Simulation summary

## amorphous Hf2Si2O5N2, C on O's site
DFT-HSE06 results
remark: this method missed its lab check in oxides; a learned potential made the glass
standard deviation over sites of the vertical charge transition level above the VBM, charge +2 to +1: 0.41 eV
standard deviation over sites of the vertical charge transition level above the VBM, charge +1 to +2: 0.39 eV
standard deviation over sites of the vertical charge transition level above the VBM, charge +1 to 0: 0.34 eV
standard deviation over sites of the vertical charge transition level above the VBM, charge 0 to +1: 0.50 eV
standard deviation over sites of the vertical charge transition level above the VBM, charge -1 to 0: 0.17 eV
standard deviation over sites of the vertical charge transition level above the VBM, charge -1 to -2: 0.31 eV

## amorphous Si0.86Sc0.14Ox
DFT-r2SCAN results
remark: a learned potential made the glass
formation energy per atom (ΔEf): -2.992 eV atom⁻¹

## amorphous Zr0.35La0.13Te0.52Ox
DFT-r2SCAN results
remark: a learned potential made the glass
low-frequency dielectric constant: 18.476

## amorphous La51Al34Zr15 oxide
r2SCAN+rVV10 results
remark: a learned potential made the glass
electronic dielectric constant: 3.87
εs: 21.8